Computed values

- K4IBrCl2F4 [Amm2], biaxially strained by -3% in the (001) plane: PBEsol calculated band gap E_g 1.88 eV
- Au6LiAg [Cmmm]: r2SCAN+D3(BJ)-ATM calculated band gap E_g 0.00 eV
- SrPbN2 [I-42d]: evGW0@PBEsol calculated band gap E_g 0.93 eV
- Sc2NiAs [Amm2], biaxially strained by -1% in the (001) plane: HSE06 calculated band gap E_g 0.00 eV